Calculated properties

rhombohedral CoNiGe₄ (space group R3̄m) | PBEsol | volume: 14.8 Å³ per atom
cubic TiTaCr₄ (space group F4̄3m), (110) biaxial strain, ε∥ = +2%, ε⊥ = 0 | r²SCAN | mean distance to the nearest neighbour: 2.580 Å | shortest distance from Ti to its first shell of neighbours: 2.856 Å | longest distance from Ti to its first shell of neighbours: 3.025 Å
orthorhombic SnGeO₄ (space group Pmmm) | HISS (remark: without LO-TO splitting) | highest zone-center phonon frequency: 914 cm⁻¹
YCN2F (space group Cmcm) | PBEsol | formation energy: -1.74 eV per atom
trigonal ZrTi₂Pt₃Si₃ (space group P3m1), (0001)-plane biaxial strain: -2% | PBEsol0 | calculated band gap: 2.36 eV
tetragonal CuHg₂GaS₄ (space group I4̄2m) | PET-OMat-S (machine-learned potential) | bulk modulus: 59 GPa
rhombohedral V₄Mo (space group R3̄m), P = 4 GPa | r²SCAN | volume: 13.4 Å³ per atom
monoclinic Ta₃NbAsBi₃ (space group Cm) | PBEsol | density of states within about 0.2 eV of the Fermi level: 0.327 states/eV per atom
monoclinic Rb₄AuI₂Cl (space group P2/m) | r2SCAN+D4 (remark: doubtful) | hole mass (harmonic mean over directions): 2.140 m_e
L10 NbIr, uniaxially strained by -1% along [100] | OFR2 | density of states within about 0.2 eV of the Fermi level: 0.809 states/eV per atom | mean Fermi velocity: 6.240 10⁵ m/s | energy relative to the unstrained cell: 2.040 meV/atom | uniaxial stress, positive in tension: -3.871 GPa
monoclinic KSc₂NbO₆ (space group C2/m) | PBEsol | formation energy: -2.98 eV per atom
trigonal SrLaAu₂P₂ (space group P3̄m1) | PBEsol | density of states within about 0.2 eV of the Fermi level: 0.369 states/eV per atom
orthorhombic W₃Ir₅ (space group Amm2) | r²SCAN | volume: 14.7 Å³ per atom
tetragonal NbCu₂Zn₃ (space group P4/mmm) | PET-OMat-S (machine-learned potential) | bulk modulus: 121 GPa
monoclinic Fe₅Ir (space group C2/m) | PBEsol+SOC | density of states within about 0.2 eV of the Fermi level: 0.771 states/eV per atom | largest spin moment on one atom: 2.572 μB | largest orbital moment on one atom, in size: 0.093 μB
tetragonal CsRbCa₂P₂ (space group P4mm) | TPSS | calculated band gap: 1.69 eV